CsCl-type DyCd(1 1 1) surface by r²SCAN => surface formation energy 1.20 J m⁻²
tetragonal indium lead selenide (In2PbSe) [#122], (1 1 0) face by r2SCAN+rVV10 => surface formation energy 0.38 J m⁻²
scheelite-type SrMoO4 [I41/a], (112) surface by r²SCAN => surface formation energy 0.60 J m⁻²
rhombohedral Bi2AsSe(10-11) surface [#166] by r2SCAN+rVV10 => surface formation energy 0.26 J m⁻²
orthorhombic potassium sulfide (K2S3) [#36], (1 1 1) face by r2SCAN+rVV10 => surface formation energy 0.33 J m⁻²
zinc-blende InSb(3 1 1) surface by r2SCAN+rVV10 => surface formation energy 0.64 J m⁻²
monoclinic Cu2MgGeTeSe3(0 0 1) surface [#8] by r²SCAN => surface formation energy 0.32 J m⁻²
orthorhombic strontium cobalt oxide (Sr2CoO3) [#71], (1 1 0) face by r2SCAN+rVV10 => surface formation energy 1.01 J m⁻²
zinc-blende InAs(3 3 1) surface [#216] by r²SCAN => surface formation energy 0.77 J m⁻² [expt.: InAs (F-43m): surface energy 0.43 J/m² (single crystal, (110) face, indentation)]
tetragonal manganese tantalum oxide (Mn3Ta2O8) [#88], (2 1 1) face by r2SCAN+U => surface formation energy 1.01 J m⁻²
AgCr2Se4 [Fd-3m], (210) surface by r²SCAN => surface formation energy 0.69 J m⁻²
trigonal lithium gadolinium telluride (LiGdTe2) [#156], (01-13) face by r²SCAN => surface formation energy 0.35 J m⁻²
NbI2Br2 [Immm], (121) surface by r2SCAN+rVV10 => surface formation energy 0.24 J m⁻²
monoclinic magnesium cadmium zinc selenide (Mg2CdZn2Se5) [#5], (2 2 1) face by r²SCAN => surface formation energy 0.46 J m⁻²
cubic Pm-Mg compound PmMg(2 1 0) surface [#221] by r²SCAN => surface formation energy 1.02 J m⁻²
hexagonal ErHPo(11-22) surface [#187] by r²SCAN => surface formation energy 0.70 J m⁻²
orthorhombic SiTe(1 0 1) surface [#62] by r2SCAN+rVV10 => surface formation energy 0.22 J m⁻²
Ni6GeSb [P-6m2], (0001) surface, no spin by r²SCAN => surface formation energy 1.42 J m⁻²
cubic vanadium indium nitride (V3InN) [#221], (1 0 0) face by r²SCAN => surface formation energy 1.67 J m⁻²
PbW2O8 [P2/c], (011) surface by r²SCAN => surface formation energy 0.43 J m⁻²
BaGa2SiS6 [P1], (001) surface by r²SCAN (remark: may be polar) => surface formation energy 0.52 J m⁻²
monoclinic KVO2(SO4)·H2O(1 0 -2) surface [#14] by r²SCAN => surface formation energy 0.26 J m⁻²
tetragonal LaB2C2(1 1 2) surface [#127] by GGA-PBEsol => surface formation energy 1.77 J m⁻²